1. parallel-stacked 3-layer WS$_2$ with an AbA BcB AbA sequence, stacking written from the bottom layer up, anion sites capitalized: LDA (remark: not checked against measurements) lattice constant (fixed at the lone layer's) 3.131 Å, electrostatic potential step (vacuum above minus below) 0.0 mV, out-of-plane 2D polarization (positive upward) 0.000 pC/m
2. 4L WSe$_2$ in the AbA/CaC/AcA/CbC configuration, stacking written from the bottom layer up, anion sites capitalized: LDA (remark: not checked against measurements) lattice constant (fixed at the lone layer's) 3.252 Å, electrostatic potential step (vacuum above minus below) 0.0 mV, out-of-plane 2D polarization (positive upward) 0.000 pC/m
3. a stack of WSe2, MoSe2 and WSe2 (bottom to top) in AbA CaC AbA stacking, sites lettered from the bottom, anions in capitals, strained to a common lattice: rev-vdW-DF2 (remark: not checked against measurements) lattice constant 3.297 Å, interlayer binding energy (per interface) 22.46 meV/Å², electrostatic potential step (vacuum above minus below) 0.0 mV, out-of-plane 2D polarization (positive upward) 0.000 pC/m
4. parallel bilayer InSe sliding from the AbbA BccB to the AbbA CaaC configuration, biaxial strain of -2%, stacking sequence read from the bottom up, capital letters denote anions: LDA (remark: not checked against measurements) lattice constant (fixed at the lone layer's with this strain) 3.872 Å, change in the electrostatic potential step (vacuum above minus below) 41.7 mV, switchable 2D polarization (half the magnitude of the change in the vertical dipole per area) 0.184 pC/m, sliding barrier 17.98 meV per unit cell, sliding barrier per area 1.385 meV/Å², peak interlayer shear stress 315 MPa
5. a 5-layer stack of MoS2 in AbA CaC BcB CbC BcB stacking, sites lettered from the bottom, anions in capitals: r²SCAN+rVV10 lattice constant (fixed at the lone layer's) 3.171 Å
6. 5-layer stack of BN in Ab Ba Ab Ba Ab stacking, stacking written from the bottom layer up, anion sites capitalized: r²SCAN+rVV10 lattice constant (fixed at the lone layer's) 2.498 Å
7. MoS$_2$/WS$_2$/WS$_2$ trilayer with AbA CaC AcA stacking (bottom to top), anion positions in capital letters, lowest plane first, strained to remove the lattice mismatch: rev-vdW-DF2 (remark: not checked against measurements) lattice constant 3.168 Å, interlayer binding energy (per interface) 22.65 meV/Å², electrostatic potential step (vacuum above minus below) 98.5 mV, out-of-plane 2D polarization (positive upward) 0.872 pC/m
8. a parallel bilayer of H-MoTe2 sliding from AbA BcB to AbA CaC stacking, under a vertical pressure of 1 GPa, sites lettered from the bottom, anions in capitals: LDA (remark: not checked against measurements) lattice constant (fixed at the lone layer's) 3.465 Å, change in the electrostatic potential step (vacuum above minus below) 169.6 mV, switchable 2D polarization (half the magnitude of the change in the vertical dipole per area) 0.751 pC/m, sliding barrier 37.77 meV per unit cell, sliding barrier per area 3.633 meV/Å², peak interlayer shear stress 926 MPa
9. R-stacked bilayer MoSe$_2$ sliding from the AbA BcB to the AbA CaC configuration, 4 GPa out-of-plane compression, bottom-to-top site notation, anions capitalized: LDA (remark: not checked against measurements) lattice constant (fixed at the lone layer's) 3.244 Å, change in the electrostatic potential step (vacuum above minus below) 229.1 mV, switchable 2D polarization (half the magnitude of the change in the vertical dipole per area) 1.014 pC/m, sliding barrier 49.71 meV per unit cell, sliding barrier per area 5.454 meV/Å², peak interlayer shear stress 1467 MPa
10. 3-layer stack of GaS in AbbA CaaC AccA stacking, stacking written from the bottom layer up, anion sites capitalized: rev-vdW-DF2 (remark: not checked against measurements) lattice constant (fixed at the lone layer's) 3.600 Å, interlayer binding energy (per interface) 15.81 meV/Å², electrostatic potential step (vacuum above minus below) 16.4 mV, out-of-plane 2D polarization (positive upward) 0.145 pC/m
11. an α-In2Se3-type monolayer of In2Se3, at +4% biaxial strain, relaxed from a polar start, fourfold metal below and sixfold above: PBEsol (remark: not checked against measurements) lattice constant 4.185 Å, thickness between its outer atomic planes 6.53 Å, height of the middle anion above the metals' mean 0.461 Å, out-of-plane 2D polarization (positive upward) -10.23 pC/m, electrostatic potential step (vacuum above minus below) -1.155 V, mean in-plane 2D stress (positive if tensile) 3.23 N/m